a mean-field microkinetic model on optB88-vdW//rev-vdW-DF2 (worse than guessing on published processes) gives plasma-free ALD of iridium on (211)-oriented iridium using cyclopentadienyliridium dicarbonyl and then HCOOH (doses: 10 Pa for 2 s then 100 Pa for 10 s, with 5 s purges) (remark: this model missed its lab check; every site acts as a step edge in the model; the precursor already loosens a ligand as it lands; the model has no sink for the precursor's carbon, so any that stays limits growth; self-limited growth, with solid C favoured; the cycles swing, perhaps falsely, and their mean is taken) a net Ir GPC at 400 °C of 1.7 atoms/nm².
a mean-field microkinetic model on RPBE//rev-vdW-DF2 (worse than guessing on published processes) predicts that IrSi thermal ALD (Ir(CH2CHCH2)(CO)3 → SiH4 pulse sequence) on IrSi(011) (Si-terminated, b < a < c) (doses: 10 Pa for 2 s then 100 Pa for 10 s, with 5 s purges) (remark: this model missed its lab check; growth from the precursor alone may be false; the model has no sink for the precursor's carbon, so any that stays limits growth; unlimited, CVD-like growth from an endless supply of gas, off the film's composition, with solid C favoured; the amount may depend on the film's assumed reach) has a net Ir GPC at 300 °C of 11 atoms/nm² and a net Si GPC at 300 °C of 18 atoms/nm².